DFT results

formula  symmetry  functional  root-mean-square displacement of Cs along one axis at 298 K [Å]  root-mean-square displacement of Mo along one axis at 298 K [Å]  root-mean-square displacement of P along one axis at 298 K [Å]  root-mean-square displacement of O along one axis at 298 K [Å]
Cs3Mo4O16P3  P1, triclinic  r²SCAN+U  0.185  0.079  0.093  0.107